Computed values

Mg1 O1 in Fm-3m, #225, Sc on the Mg site, charge 0, spin 1/2, about D4h symmetry, nucleus: Sc with 6 O at 2.14 to 2.21 Å, part of the defect and with the most spin by PBEsol on HSE06 geometries (remark: transition-metal guests' couplings missed their lab check; not a gapped ground state in this method; the orbital term is left out, and may be large) => isotropic ⁴⁵Sc hyperfine coupling constant A_iso -24.5 MHz, anisotropic hyperfine constant b of ⁴⁵Sc (A∥ = a + 2b) -22.9 MHz
HfZrO4 in Pc, Sc on Hf's site, polar orthorhombic phase, Hf and Zr in alternate (001) planes, charge 0, spin 1/2, about C1 symmetry, nucleus: Sc with 7 O at 2.11 to 2.32 Å, part of the defect, 2.16 Å from the atom with the most spin by r²SCAN on HSE06 geometries (remark: transition-metal guests' couplings missed their lab check; a lower, rearranged state exists) => isotropic ⁴⁵Sc hyperfine coupling constant A_iso -16.5 MHz, anisotropic hyperfine constant b of ⁴⁵Sc (A∥ = a + 2b) -0.25 MHz
monoclinic HfO2 in P21/c, #14, defect pair of Sc on the Hf site and Ta on the Hf site, charge -1, spin 1/2, about C1 symmetry, nucleus: Sc with 7 O at 2.06 to 2.34 Å, part of the defect, 3.25 Å from the atom with the most spin by DD-PBE0 on HSE06 geometries (remark: transition-metal guests' couplings missed their lab check) => isotropic ⁴⁵Sc hyperfine coupling constant A_iso 4.90 MHz, anisotropic hyperfine constant b of ⁴⁵Sc (A∥ = a + 2b) 0.58 MHz